formula & symmetry & case & method & remark & result \\
\hline
HfO2 & Pca21 & Al on Hf's site next to N on O's site, charge +3, at a 3-fold site of O, C1 symmetry, local vibrational mode: the highest of 2 & r²SCAN & its lab check passed, but had no case like this & harmonic wavenumber shift Δν for ¹⁵N-for-¹⁴N substitution at the defect's nitrogen atom -22.7 cm⁻¹; Δω_harm (¹⁶O → ¹⁸O at an O site 1.34 Å from the defect N) -17.2 cm⁻¹ \\
NH2-functionalized (101) face of α-cristobalite SiO2 (4.9 groups/nm²) & - & band of the Si-N stretch of NH2 bonded to Si (one mode per cell) at the reacting site after the step N-H* + Hf(NEtMe)4 → N-Hf(NEtMe)3* + HNEtMe, 1.6 nm² surface cell & GGA-PBEsol & not checked against measurements; one of several forms of this termination; the product may have lower forms & out-of-plane IR intensity per cell 3.5 km/mol \\